First-principles data

Compound & Case & Functional & Remark & Result \\
\hline
pristine (100) surface of TiN & reaction RuO4 → RuO3* + O* at a full inhibitor layer of benzaldehyde (bound by benzaldehyde → benzaldehyde*; 2.2 per nm²), less one molecule per cell,, 1.78 nm² supercell, gas pressure 10 Pa & transition-state theory on optB88-vdW//r²SCAN+rVV10 & not checked against measurements; from a constrained structure, not a true saddle; its electronic state is in doubt; other bonds change too; with estimated vibrations & log10(r$_{net}$ / s⁻¹) per site at 150 °C, competing reactions neglected 4.3; log10(r$_{net}$ / s⁻¹) per site at 250 °C, competing reactions neglected 4.3; log10(r$_{net}$ / s⁻¹) per site at 350 °C, competing reactions neglected 4.2 \\
bare Ru(0001) & reaction Ir(acac)3 → Ir(acac)2* + acac* (Ir(acac)3 = tris(acetylacetonato)iridium), 1.57 nm² cell & rev-vdW-DF2//r²SCAN+rVV10 & r2SCAN+rVV10 missed its lab check on barriers & transition-state energy relative to the separated reactants -2.21 eV \\
OH/H-terminated Si$_{0.5}$Ge$_{0.5}$(100) (Si-OH and Ge-H on every dimer, alternating from side to side along the row) & reaction O-H* + Ru(tmm)(CO)3 → O-Ru(CO)3(tmm·H)* (Ru(tmm)(CO)3 = tricarbonyl(trimethylenemethane)ruthenium), lateral cell area: 1.22 nm² & r²SCAN+rVV10 & not checked against measurements; one random arrangement of the alloy & adsorbed-product state energy with respect to the isolated reactants -0.73 eV \\
α-cristobalite SiO$_{2}$(101) slab terminated with OCH$_{3}$ at 4.9 groups/nm² & MoCl5 adsorbed, 1.63 nm² supercell, gas pressure 10 Pa & transition-state theory on r²SCAN+rVV10 & not checked against measurements & log10(equilibrium coverage) of the molecularly adsorbed species at 250 °C, as a fraction of sites and with reactions neglected -6.7 \\
amorphous HfO$_{2}$ surface bearing 6.7 OH groups per nm² & reaction OH* + toluidine → C7H8N* + H2O (toluidine = p-toluidine), 1.19 nm² supercell, gas pressure 10 Pa & transition-state theory on r²SCAN+rVV10 & not checked against measurements; one patch of a glass that a learned potential made & lg(k$_{des}$/s⁻¹) for gaseous product desorption, T = 250 °C 8.2 \\
disordered RuO2 layer on Ru(0001), with 3.8 OH per nm² (a model of ruthenium's native oxide) & reaction O-H* + Ru(tmm)(CO)3 → O-Ru(CO)3(tmm·H)* (Ru(tmm)(CO)3 = tricarbonyl(trimethylenemethane)ruthenium) at a full inhibitor layer of butylphosphonic acid (bound by BuPO3H2 + OH* → PC4H10O3* + H2O; 3.8 per nm²), less one molecule per cell,, 1.57 nm² cell, gas at 10 Pa & transition-state theory on r²SCAN+rVV10 & not checked against measurements; a surface atom is drawn up, over an unknown barrier; from a constrained structure, not a true saddle; its electronic state is in doubt; one patch of a glass that a learned potential made; the final products' energy is unknown; the reference layer relaxed to a lower form; with estimated vibrations & log10(r$_{net}$ / s⁻¹) per site at 150 °C, competing reactions neglected -38.0; log10(r$_{net}$ / s⁻¹) per site at 250 °C, competing reactions neglected -31.0; log10(r$_{net}$ / s⁻¹) per site at 350 °C, competing reactions neglected -26.2 \\
amorphous Al$_{2}$O$_{3}$ surface bearing 7.2 OH groups per nm² & reaction O-H* + Si3H8 → O-SiH(SiH3)2* + H2, 1.11 nm² supercell, gas pressure 10 Pa & transition-state theory on r²SCAN+rVV10 & this method missed its lab check on sticking probabilities; a higher saddle may lie on the way; an unconfirmed saddle; an upper limit; from a constrained structure, not a true saddle; includes a surface proton's move; one patch of a glass that a learned potential made; other bonds change too; the slab has a lower form & log10(r$_{net}$ / s⁻¹) per site at 150 °C, competing reactions neglected -5.2; log10(r$_{net}$ / s⁻¹) per site at 250 °C, competing reactions neglected -4.6; log10(r$_{net}$ / s⁻¹) per site at 350 °C, competing reactions neglected -4.1; log10(r$_{net}$ / s⁻¹) per site at 450 °C, competing reactions neglected -3.7 \\
clean cobalt (0001) surface & reaction C2H5O* + H2O → EtOH + OH* at a full inhibitor layer of ethanol (bound by EtOH → C2H5O* + ½ H2; 5.4 per nm²), 1.47 nm² supercell, gas pressure 10 Pa & transition-state theory on optB88-vdW//r²SCAN+rVV10 & r2SCAN+rVV10 missed its lab check on layers' densities and losses; includes a rearrangement of the surface; the top comes before the co-reactant splits & Arrhenius activation energy at 250 °C, relative to the adsorbed state 0.14 eV; lg(k/s⁻¹) for the reaction starting from the adsorbed state, 250 °C 11.4 \\
amorphous MoO$_{3}$ slab with a surface OH density of 4.1 per nm², modeling the native oxide on molybdenum & reaction MoCl5 → MoCl4* + Cl* at a full inhibitor layer of bis(dimethylamino)dimethylsilane (bound by SiMe2(NMe2)2 + H* → SiC4H12N* + C2H7N; 2.0 per nm²), 1.46 nm² supercell, gas pressure 10 Pa & transition-state theory on r²SCAN+rVV10 & not checked against measurements; a structure isn't fully relaxed; an unconfirmed saddle; one patch of a glass that a learned potential made; with estimated vibrations & lg(A/s⁻¹) for the forward reaction of the adsorbed reactant, T = 400 °C 13.2; lg(k/s⁻¹) for the reaction starting from the adsorbed state, 400 °C 12.6 \\
silicon (100)-(2×1) surface in which every dimer carries one NH$_{2}$ group and one hydrogen atom (NH$_{2}$ always on the same side of the row) & reaction [C4H9S]* + MoCl5 → Cl* + [C4H9S]MoCl4 at a full inhibitor layer of butanethiol (bound by BuSH + NH2* → C4H9S* + NH3; 3.4 per nm²), less one molecule per cell,, lateral cell area: 1.18 nm² & rev-vdW-DF2//r²SCAN+rVV10 & not checked against measurements; an unconfirmed saddle & transition-state energy relative to the separated reactants -0.17 eV; activation barrier from the adsorbed state 0.95 eV \\
bare W(110) & reaction HfCp(OMe)3 → C8H13HfO3* + H* (by C-H scission; HfCp(OMe)3 = (cyclopentadienyl)trimethoxohafnium) at a full inhibitor layer of aniline (bound by aniline → C6H6N* + ½ H2; 2.7 per nm²), less one molecule per cell,, 1.48 nm² cell & r²SCAN+rVV10 & not checked against measurements; other bonds change too & adsorbed-product state energy with respect to the isolated reactants -3.25 eV \\
wurtzite CoO(0001) with 5.7 bridging OH per nm² (a model of native cobalt oxide) & reaction C6H11O* + H2 → C6H12O + H* at a full inhibitor layer of 3-hexyne (bound by hexyne + H* → C6H11*; 2.8 per nm²), 1.40 nm² supercell, gas pressure 10 Pa & transition-state theory on optB88-vdW//r²SCAN+rVV10 & r2SCAN+rVV10 missed its lab check on layers' densities and losses; this method nearly closes the oxide's gap & log10(r$_{net}$ / s⁻¹) per site at 150 °C, competing reactions neglected -13.4; log10(r$_{net}$ / s⁻¹) per site at 250 °C, competing reactions neglected -9.1; log10(r$_{net}$ / s⁻¹) per site at 350 °C, competing reactions neglected -6.3; log10(r$_{net}$ / s⁻¹) per site at 450 °C, competing reactions neglected -4.7 \\
clean copper (111) surface & reaction Ru(EtCp)2 → C14H17Ru* + H* (by C-H scission; Ru(EtCp)2 = bis(ethylcyclopentadienyl)ruthenium) at a full inhibitor layer of 1,3-diisopropylimidazol-2-ylidene (bound by IiPr → IiPr*; 1.3 per nm²), lateral cell area: 1.48 nm² & r²SCAN+rVV10 & - & length of the reacting C–H bond in the transition-state structure 1.74 angstrom; length of the reacting H–Cu bond in the transition-state structure 1.63 angstrom; length of the reacting C–Cu bond in the transition-state structure 2.03 angstrom \\
amorphous Si$_{3}$N$_{4}$ with surface densities of 4.3 NH$_{2}$ and 4.3 NH per nm² & reaction [C4H10O3Si]H* + MoCl5 → [C4H10O3Si]MoCl4* + HCl at a full inhibitor layer of butyltrihydroxysilane (bound by Si(nBu)(OH)3 + NH2* → SiC4H11O3* + NH3; 3.4 per nm²), 1.16 nm² supercell, gas pressure 10 Pa & transition-state theory on HSE06-D3(BJ)//r²SCAN+rVV10 & not checked against measurements; from a constrained structure, not a true saddle; its edge-sharing tetrahedra may be unusually reactive; its electronic state is in doubt; one patch of a glass that a learned potential made; the slab has a lower form; with estimated vibrations & log10(r$_{net}$ / s⁻¹) per site at 250 °C, competing reactions neglected -5.6; log10(r$_{net}$ / s⁻¹) per site at 400 °C, competing reactions neglected -4.8; log10(r$_{net}$ / s⁻¹) per site at 550 °C, competing reactions neglected -4.3 \\
hydroxylated (0001) surface of hexagonal La$_{2}$O$_{3}$ with 10.0 OH groups per nm² & tricarbonyl(trimethylenemethane)ruthenium adsorbed on a full inhibitor layer of aniline (bound by aniline + OH* → C6H6N* + H2O; 3.3 per nm²), less one molecule per cell,, 1.20 nm² supercell, gas pressure 10 Pa & transition-state theory on ωB97M-V//r²SCAN+rVV10 & not checked against measurements; the slab has a lower form; the surface has many forms, and lower ones may exist; with estimated vibrations & log10(equilibrium coverage) of the molecularly adsorbed species at 250 °C, as a fraction of sites and with reactions neglected -5.6 \\
amorphous Si$_{2}$N$_{2}$O slab bearing NH$_{2}$ (1.7 nm⁻²), OH (3.4 nm⁻²) and NH (3.4 nm⁻²) & bis(ethylcyclopentadienyl)ruthenium adsorbed on a full inhibitor layer of (dimethylamino)trimethylsilane (bound by SiMe3(NMe2) + H* → SiC3H9* + C2H7N; 2.5 per nm²), less one molecule per cell,, 1.18 nm² supercell, gas pressure 10 Pa & transition-state theory on r²SCAN+rVV10 & not checked against measurements; one patch of a glass that a learned potential made; the slab has a lower form; with estimated vibrations & log10(equilibrium coverage) of the molecularly adsorbed species at 250 °C, as a fraction of sites and with reactions neglected -7.7 \\
H-terminated Ge(100)-(2×1), one H per surface dimer atom & reaction MoF6 → MoF5* + F*, lateral cell area: 1.28 nm² & r²SCAN+rVV10 & - & newly formed Mo-Ge bond length in the product 3.07 angstrom; newly formed F-Ge bond length in the product 1.97 angstrom \\
clean molybdenum (110) surface & reaction MoO2Cl2 → MoO2Cl* + Cl* at a full inhibitor layer of CF3C2H4SH (bound by CF3C2H4SH → C3H4SF3* + ½ H2; 5.9 per nm²), 1.54 nm² supercell, gas pressure 10 Pa & transition-state theory on optB88-vdW//r²SCAN+rVV10 & not checked against measurements; from a constrained structure, not a true saddle; its electronic state is in doubt; the inhibitors move aside, over an unknown barrier; the rate leaves out the wait in a deeper state, so may be far too fast; the top may be a constrained point on the way into the layer; with estimated vibrations & log10(r$_{net}$ / s⁻¹) per site at 250 °C, competing reactions neglected -30.1; log10(r$_{net}$ / s⁻¹) per site at 400 °C, competing reactions neglected -23.5; log10(r$_{net}$ / s⁻¹) per site at 550 °C, competing reactions neglected -19.3 \\
hydroxylated monoclinic ZrO2(-111), with 4.5 bridging OH per nm², carrying the product of Mo(C6H6)2 → Mo(C6H6)* + C6H6 & H2 adsorbed, 1.33 nm² cell, gas at 10 Pa & transition-state theory on ωB97M-V//r²SCAN+rVV10 & not checked against measurements; the precursor's own reaction is doubtful & log10(equilibrium coverage) of the molecularly adsorbed species at 250 °C, as a fraction of sites and with reactions neglected -7.6 \\